Simulation summary

PBEsol run on cubic La4PoTe3 in Pm-3m, neutral Te vacancy, 32 atoms/cell finished: density of states N(E) averaged over approximately EF ± 0.4 eV = 0.755 states/eV per atom
HSE06 run on monoclinic CrAgP2S6 in P2/c, Ag-site Hg, site fraction 1/4 (remark: not the ground state; doubtful: it includes the strain energy of another functional's geometry) finished: energy of substitution = 1.13 eV